Simulation summary

Formula & Space group & Method & Average nearest-neighbor distance around Cd (CN = 6) [Å] \\
\hline
Mg2CdO3 & C2/c & DFT-PBEsol & 2.295 \\